Within HSE06 on r2SCAN geometries, a Ga atom (bonded to 4 O; 2.94 Å from the defect) at interstitial H (charge -1; as H on metal; nearest metals Zn at 1.6 Å, In at 2.0 Å, Ga at 2.9 Å, Ga at 3.1 Å and In at 3.3 Å) in amorphous InGaZnO₄ with a low mass density of 5.24 g cm⁻³ (remark: such values missed their lab check; a learned potential made the glass; usually not the lowest form at this charge) is found to have a quadrupole coupling C_Q of ⁷¹Ga of -26.3 MHz.